gas-phase dissociative electron attachment e⁻ + Zn(OEt) → Zn + OEt⁻ by PBE0-D3(BJ)//ωB97X-D3(BJ) (remark: not checked against measurements) -> thermochemical threshold energy at 0 K -0.38 eV
(0001) surface of AlN with 3/4 of the first-layer aluminum atoms bonded to OH and 1/4 to H₂O, etch step *Al + *OH + HF(g) + HF(g) → *Al-F + HF(g) + H2O(g) (HF turning OH into H2O, with a second HF as the proton's relay), cell area 1.00 nm² by HSE06-D3(BJ)//r²SCAN+rVV10 (remark: not checked against measurements; other bonds change too; the polar slab has an unscreened field; the surface is metastable, as it has a lower form) -> co-adsorption energy of both molecules before reaction (negative if bound) -1.56 eV, reaction energy (from the separated reactants to the separated products) -0.37 eV, reaction energy (from the separated reactants to the adsorbed products, before desorption) -1.52 eV, desorption energy of both gaseous products 1.15 eV
the aqueous cleavage of the Si-N bond of SiF3-NHSiH3 (a cluster model of silicon nitride) by HF with H3O⁺, 3 further explicit waters, etchant at 1 mol/L, its parts already together, associative path by ωB97M-V/SMD//B3LYP-D4 (remark: this method missed its lab check; the vibrations don't confirm a saddle) -> Gibbs energy of the first transition state relative to the separated reactants (Si-F forms and H transfer, 25 °C) 34.1 kJ/mol
Mo(110)-(2×1) with 0.5 ML of O in threefold hollow sites, C atom (bonded to 2 O and C) of intact adsorbed tBuCOOH, adsorption density 0.89 nm⁻² by r²SCAN ΔSCF on r²SCAN+rVV10 geometries (remark: not checked against measurements) -> core-level C 1s binding-energy shift (relative to C bonded to 2 O and C in gaseous tBuCOOH, after adding the adsorbate-free surface's work function) -1.97 eV, initial-state part of the C 1s shift (relative to C bonded to 2 O and C in gaseous tBuCOOH, after adding the adsorbate-free surface's work function) 2.07 eV, final-state (screening) part of the C 1s shift (relative to C bonded to 2 O and C in gaseous tBuCOOH, after adding the adsorbate-free surface's work function) -4.04 eV
Be and Si co-doped wurtzite AlN (16.7% and 16.7% of cation sites, respectively), cell and ions relaxed to zero stress, single Al₃₂Be₈Si₈N₄₈ SQS cell by r²SCAN+rVV10 -> volume per cation site 19.47 Å³, c/a ratio 1.603, mean internal parameter u 0.3804
CH₃C(CH₃)N on the mixed nitrogen/titanium-terminated TiN (100) surface by RPBE//rev-vdW-DF2 (remark: the same calculation in rev-vdW-DF2 missed its lab check) -> formation energy (against CH4(g), NH3(g) and H2(g)) 3.39 eV
NH₂/NH-terminated amorphous Si₃N₄ (4.3 NH₂/nm², 4.3 NH/nm²), bis(cyclopentadienyl)ruthenium adsorbed on a full inhibitor layer of acetylacetone (enol) (bound by Hacac + NH2* → C5H7O2* + NH3; 3.4 per nm²), surface cell area 1.16 nm² by HSE06-D3(BJ)//r²SCAN+rVV10 (remark: not checked against measurements; one patch of a glass that a learned potential made; the slab has a lower form) -> molecular adsorption energy (negative if bound) -0.62 eV
short-circuited V(001)/PbTiO₃(001)/V(001) capacitor with a tetragonal P4mm film, 16 cation planes thick, ending in TiO2 below and PbO above, bcc V strained to fit the film, abrupt single-domain model, polarized toward the top interface by PBEsol on r²SCAN+rVV10 geometries (remark: not checked against measurements; the electrode is strained by up to 7.9%; carriers spilled into the film in r2SCAN+rVV10, so barriers and fields reflect a pinned band edge, not the interface) -> out-of-plane electric field in the film (negative if it opposes the polarization) 0.3 MV/cm